Calculated properties

We ran DFT (PBEsol) on a neutral vacant Ir site (Va<sub>Ir</sub>) (13-fold site) in Y<sub>5</sub>Ir<sub>4</sub>In (space group P4/mmm) (40-atom supercell) and found that its near-Fermi-level density of states (DOS, window half-width ≈ 0.4 eV) is 0.538 states/eV per atom.
We ran HSE06+D3(BJ) on neutral antisite S on the Ti sublattice (S<sub>Ti</sub>) (next to 6 S) in Ti<sub>2</sub>Pt<sub>3</sub>S<sub>5</sub>Se<sub>5</sub> (space group P3m1) (45 atoms per supercell, pure elements as reference) (remark: doubtful: it includes the strain energy of another functional's geometry) and found that its formation energy E<sub>f</sub> is 5.5 eV.
We ran DFT (r2SCAN) on HfZr<sub>3</sub>GaSi (space group C2) and found that its density is 7.734 g cm⁻³, its mean nearest-neighbour distance is 2.786 Å, its unit-cell edge length a is 5.336 Å, its b-axis length is 9.439 Å, its length of lattice vector c is 5.394 Å and its cell angle beta (conventional cell) is 119.6 °.
When InAl<sub>4</sub>As<sub>3</sub>Sb<sub>2</sub>(100) surface (space group Imm2) (8.4 Å thick) is calculated with DFT (r2SCAN), the surface energy σ is 0.7 J/m2.